GaSb (space group F-43m, no. 216), full screw dislocation, Burgers vector 1/2⟨110⟩, line along ⟨110⟩, core structure: shuffle set, in the middle of a six-membered ring, dipole array with cores 21 Å apart; dielectric-dependent r2SCAN hybrid on r2SCAN geometries (remark: the same calculation in r2SCAN missed its lab check; the lowest core is split in two, so its energy depends on the cell); relative core energy ΔE_core (vs the r2SCAN ground-state core): 0.108 eV/Å
ZnSe (space group F-43m), 90° Shockley partial, Burgers vector 1/6⟨112⟩, line along ⟨110⟩, glide plane (111), core structure: glide set, unreconstructed, dipole array with cores 19 Å apart; HSE06 on r2SCAN geometries (remark: the same calculation in r2SCAN missed its lab check; the structures' cores lie at unlike spacings); mean dislocation core energy difference from the lowest r2SCAN structure, averaged over Se and Zn cores: 0.005 eV/Å
InP (space group F-43m, no. 216), 90° Shockley partial dislocation, Burgers vector 1/6⟨112⟩, line along ⟨110⟩, glide plane (111), core structure: glide set, with the single-period reconstruction, dipole array with cores 20 Å apart; r2SCAN (remark: this method missed its lab check); mean dislocation core energy difference from the lowest r2SCAN structure, averaged over In and P cores: 0.029 eV/Å
CdTe (space group F-43m, no. 216), 30° Shockley partial dislocation, Burgers vector 1/6⟨112⟩, line along ⟨110⟩, glide plane (111), core structure: glide set, unreconstructed, dipole array with cores 22 Å apart; HSE06 on r2SCAN geometries (remark: the same calculation in r2SCAN missed its lab check); mean dislocation core energy difference from the lowest r2SCAN structure, averaged over Cd and Te cores: 0.002 eV/Å
TeZn (space group F-43m, no. 216), undissociated 60° dislocation, Burgers vector 1/2⟨110⟩, line along ⟨110⟩, glide plane (111), core structure: glide set, with a 5/7 ring and a single period, dipole array with cores 21 Å apart; dielectric-dependent r2SCAN hybrid on r2SCAN geometries (remark: the same calculation in r2SCAN missed its lab check; the cell has little or no gap, so it may not be converged; depends a little on where the elastic correction puts the line; the structures' cores lie at unlike spacings); mean dislocation core energy difference from the lowest r2SCAN structure, averaged over Te and Zn cores: 0.079 eV/Å
AlP (space group F-43m, no. 216), 90° Shockley partial dislocation, Burgers vector 1/6⟨112⟩, line along ⟨110⟩, glide plane (111), core structure: glide set, with the single-period reconstruction, dipole array with cores 19 Å apart; dielectric-dependent r2SCAN hybrid on r2SCAN geometries (remark: the same calculation in r2SCAN missed its lab check; the cell has little or no gap, so it may not be converged); mean dislocation core energy difference from the lowest r2SCAN structure, averaged over Al and P cores: 0.045 eV/Å
OZn (space group P6_3mc, no. 186), 90° Shockley partial dislocation on the basal plane, Burgers vector 1/3⟨1-100⟩, line along ⟨11-20⟩, glide plane (0001), core structure: glide set, unreconstructed, dipole array with cores 15 Å apart; r2SCAN (remark: this method missed its lab check; the cell has little or no gap, so it may not be converged); mean dislocation core energy difference from the lowest r2SCAN structure, averaged over O and Zn cores: 0.018 eV/Å
AlSb (space group F-43m), 90° Shockley partial, Burgers vector 1/6⟨112⟩, line along ⟨110⟩, glide plane (111), core structure: glide set, with the single-period reconstruction, dipole array with cores 21 Å apart; HSE06 on r2SCAN geometries (remark: the same calculation in r2SCAN missed its lab check; the cell has little or no gap, so it may not be converged; an electronic state is unsure); mean dislocation core energy difference from the lowest r2SCAN structure, averaged over Al and Sb cores: 0.045 eV/Å
BN (space group F-43m, no. 216), 30° Shockley partial dislocation, Burgers vector 1/6⟨112⟩, line along ⟨110⟩, glide plane (111), core structure: shuffle set, without the glide set's core column, dipole array with cores 12 Å apart; r2SCAN (remark: this method missed its lab check); mean dislocation core energy difference from the lowest r2SCAN structure, averaged over B and N cores: 0.946 eV/Å
AsB (space group F-43m, no. 216), full screw dislocation, Burgers vector 1/2⟨110⟩, line along ⟨110⟩, core structure: glide set, reconstructed with a double period, dipole array with cores 17 Å apart; HSE06 on r2SCAN geometries (remark: the same calculation in r2SCAN missed its lab check; the lowest core is split in two, so its energy depends on the cell); relative core energy ΔE_core (vs the r2SCAN ground-state core): 0.096 eV/Å
AlN (space group P6_3mc, no. 186), non-dissociated basal ⟨a⟩ screw dislocation, Burgers vector 1/3⟨11-20⟩, line along ⟨11-20⟩, core structure: glide set, reconstructed with a double period, dipole array with cores 15 Å apart; dielectric-dependent r2SCAN hybrid on r2SCAN geometries (remark: the same calculation in r2SCAN missed its lab check); relative core energy ΔE_core (vs the r2SCAN ground-state core): 0.478 eV/Å
GaAs (space group F-43m), perfect 60° dislocation, Burgers vector 1/2⟨110⟩, line along ⟨110⟩, glide plane (111), core structure: Ga core: glide set, with a 5/7 ring and a single period; As core: glide set, with a 5/7 ring and its core atoms paired along the line, dipole array with cores 20 Å apart; dielectric-dependent r2SCAN hybrid on r2SCAN geometries (remark: the same calculation in r2SCAN missed its lab check); mean dislocation core energy difference from the lowest r2SCAN structure, averaged over As and Ga cores: 0.026 eV/Å